Simulation summary

* amorphous InZnO_x (In/Zn = 2/1), O atom (bonded to 3 In and 1 Zn at 1.92 to 2.23 Å), quenched, defect-free, sample ID 2: LAK on r2SCAN geometries (remark: such values missed their lab check; a learned potential made the glass) nuclear quadrupole coupling constant C_Q of ¹⁷O -1.80 MHz